DFT results

r2SCAN+SOC gives In3AgLa2 in Cm, monoclinic a V/N of 27.4 Å^3/atom.

GGA-PBEsol gives ZnMgGeSeS3 in P1, triclinic an average high-frequency dielectric constant of 6.232 and a directionally averaged long-wavelength refractive index of 2.496.

r2SCAN+SOC predicts that ZnCuBa2 in R3m, rhombohedral has a heat of formation of -0.12 eV per atom.

GGA-PBEsol gives WZrN in Imma, orthorhombic (using the TiWN cell parameters) a ρ(300 K) of 16.2 uOhm cm.

r²SCAN gives Ni2W in Immm, orthorhombic (+2% biaxial strain in (001), no Poisson relaxation) (remark: without LO-TO splitting) a top zone-centre optical mode of 258 cm^-1.

HISS+SOC predicts that AlCuSr2 in R3m, rhombohedral has a V/N of 35.4 Å^3/atom.

r²SCAN gives AuCu in Pmma a ρ_calc of 14.88 g/cm³, an avg. NN distance rNN of 2.659 Å, a cell parameter a of 4.524 Å, a b lattice parameter of 2.798 Å, a cell parameter along the c axis of 4.595 Å and a shortest Au nearest-neighbor distance of 2.659 Å. In the lab, AuCu (tetra-auricupride, P4/mmm) shows a density of 15.03 g/cm³.

TASK gives GeSe in Cmcm, orthorhombic a density of electronic states g(E) within roughly 0.2 eV on either side of the Fermi level of 0.043 states/eV per atom.

r²SCAN gives In2CrSbO8 in Cmmm, orthorhombic a harmonic mean of the directional hole effective masses of 1.822 m0 and a maximum site-projected spin moment of 1.077 Bohr magnetons.

r²SCAN predicts that MgNi4Sb in C2/m, monoclinic has a V/N of 12.9 Å^3/atom.

GGA-PBEsol gives Ga3Al2AsBi4 in Imm2, orthorhombic (remark: without LO-TO splitting) a top zone-centre optical mode of 308 cm^-1.

PET-OMat-S (machine-learned potential) gives SnMnSr2O6 in I4/m, tetragonal ((001) biaxial strain, ε = -2.4%) an E_strain of 12.84 meV/atom and a mean in-plane normal stress in the tension-positive convention of -6.983 GPa.